First-principles data

iron aluminum titanium nitride (Fe₃Al₄Ti₉N₁₆) (#156), wavelength: 555, thickness: 200 by DFT-r2SCAN -> b* component in CIE L*a*b* color space 7, C* value in CIELAB colour space 11, solar absorptivity of a planar surface 47 %, luminous transmittance in daylight (200 nm film) 0.00 %
1T-TaSe₂, wavelength: 633, thickness: 10 by DFT-r2SCAN -> b* component in CIE L*a*b* color space 23, C* value in CIELAB colour space 23, solar absorptivity of a planar surface 52 %, luminous transmittance in daylight (10 nm film) 65 %, spectral width of the hyperbolic region 0.35 eV, 633 nm reflectivity contrast between light polarizations 39 points
Li3SnTe (P4/nmm), wavelength: 555, thickness: 200 by DFT-PBEsol -> b* component in CIE L*a*b* color space 12, C* value in CIELAB colour space 19, solar absorptivity of a planar surface 50 %, luminous transmittance in daylight (200 nm film) 1 %, spectral width of the hyperbolic region 0.94 eV, 555 nm reflectivity contrast between light polarizations 1 points
Sc₃NCl₃ (#214), wavelength: 1000, thickness: 10 by DFT-r2SCAN -> b* component in CIE L*a*b* color space 16, C* value in CIELAB colour space 16, solar absorptivity of a planar surface 58 %, luminous transmittance in daylight (10 nm film) 56 %, spectral width of the hyperbolic region 0.00 eV, 1000 nm reflectivity contrast between light polarizations 0 points
copper nickel fluoride (CuNi₈F₂₄) (#47), wavelength: 555, thickness: 200 by DFT-r2SCAN -> b* component in CIE L*a*b* color space -3, C* value in CIELAB colour space 23, solar absorptivity of a planar surface 71 %, luminous transmittance in daylight (200 nm film) 10 %, spectral width of the hyperbolic region 0.00 eV, 555 nm reflectivity contrast between light polarizations 6 points
intermetallic LiYSnBi (#129), wavelength: 1550, thickness: 10 by DFT-r2SCAN -> b* component in CIE L*a*b* color space -3, C* value in CIELAB colour space 3, solar absorptivity of a planar surface 49 %, luminous transmittance in daylight (10 nm film) 37 %, spectral width of the hyperbolic region 0.00 eV, 1550 nm reflectivity contrast between light polarizations 33 points
1T-SiTe2 (P-3m1), wavelength: 1240, thickness: 10 by DFT-r2SCAN -> b* component in CIE L*a*b* color space -3, C* value in CIELAB colour space 12, solar absorptivity of a planar surface 59 %, luminous transmittance in daylight (10 nm film) 41 %, spectral width of the hyperbolic region 0.15 eV, 1240 nm reflectivity contrast between light polarizations 21 points
intermetallic Li₅Be₁₂Al₁₂ (#217), wavelength: 1240, thickness: 10 by DFT-r2SCAN -> b* component in CIE L*a*b* color space -3, C* value in CIELAB colour space 3, solar absorptivity of a planar surface 34 %, luminous transmittance in daylight (10 nm film) 9 %, spectral width of the hyperbolic region 0.00 eV, 1240 nm reflectivity contrast between light polarizations 0 points